## ordered Hg₀.₅Cd₀.₅Se (Cm, no. 8), under 4 GPa
PBE0-1/3 results
computed Eg^dir: 1.816 eV

## InAgC₄N₄ (P4̄3m, no. 215), under 1.5 GPa
DFT-PBEsol results
computed Eg^dir: 4.054 eV

## Ga₃Sc₄N₇ (R3m, no. 160), lattice fixed to that of Sc₄In₃N₇
DFT-HSE06 results
computed Eg^dir: 2.338 eV

## BiAgCs₂Cl₆ double perovskite (Fm3̄m, no. 225), -2.4% biaxial strain parallel to (001)
DFT-r2SCAN results
computed Eg^dir: 3.087 eV